Sn3S2Se4 [P-3m1] (P-3m1 order with 33% unlike pairs) was studied in r2SCAN+D3(BJ), where its ΔE vs. P3m1 order equals 0.271 meV atom⁻¹.

NaAgCl2 [P-3m1] was studied in DFT (PBEsol) (remark: doubtful: it includes the strain energy of another functional's geometry), where its ΔE vs. P3m1 order equals -2.915 meV atom⁻¹.

GaInN2 (gallium indium nitride) [Pmc21] (67% unlike-species pairs, Pm ordering) was studied in GFN1-xTB (tight binding), where its ΔE vs. P3m1 order equals -38.26 meV atom⁻¹.

ZrNbN2 (zirconium niobium nitride) [R-3m] was studied in LAK (remark: doubtful: it includes the strain energy of another functional's geometry), where its ΔE vs. P3m1 order equals -20.40 meV atom⁻¹.

Within r2SCAN0, AlGaAs2 (aluminum gallium arsenide) [Pmn21] (remark: doubtful: it includes the strain energy of another functional's geometry) is found to have a ΔE vs. P3m1 order of -0.253 meV atom⁻¹.

Within PBE+D3(BJ), W2S3Se [P-6m2] (15% unlike-species pairs, P-6m2 ordering) is found to have a ΔE vs. P3m1 order of 1.968 meV atom⁻¹.

Al4Te2SeS [P3] was studied in r2SCAN+D3(BJ) (remark: doubtful: it includes the strain energy of another functional's geometry), where its ΔE vs. P3m1 order equals -4.157 meV atom⁻¹.

Within HSE06 hybrid DFT, Sn2SSe3 [P-3m1] (12% unlike-species pairs, P-3m1 ordering) (remark: doubtful: it includes the strain energy of another functional's geometry) is found to have a ΔE vs. P3m1 order of 0.207 meV atom⁻¹.

MoSSe [P-6m2] was studied in GFN1-xTB (tight binding) (remark: doubtful: it relaxed to a cell whose proportions differ from the given one's by over 8%), where its ΔE vs. P3m1 order equals -4.472 meV atom⁻¹.

Zn2SeTe [Pmn21] was studied in PBE+D3(BJ), where its ΔE vs. P3m1 order equals -7.127 meV atom⁻¹.

Pt3Se4Te2 [P-3m1] (67% unlike-species pairs, P-3m1 ordering) was studied in r2SCAN+rVV10 (remark: doubtful: it includes the strain energy of another functional's geometry), where its ΔE vs. P3m1 order equals 3.305 meV atom⁻¹.

Within PBE+D3(BJ), Mo2S3Se [P-3m1] (20% unlike-species pairs, P-3m1 ordering) is found to have a ΔE vs. P3m1 order of 0.978 meV atom⁻¹.

HfZrN2 [P-3m1] (P-3m1 order with 12% unlike pairs) was studied in WC (remark: doubtful: it includes the strain energy of another functional's geometry), where its ΔE vs. P3m1 order equals 1.146 meV atom⁻¹.

Within DFT-LDA, Ga5Al3N8 [Cm] (Cm order with 58% unlike pairs) (remark: doubtful: it includes the strain energy of another functional's geometry) is found to have a ΔE vs. P3m1 order of -3.441 meV atom⁻¹.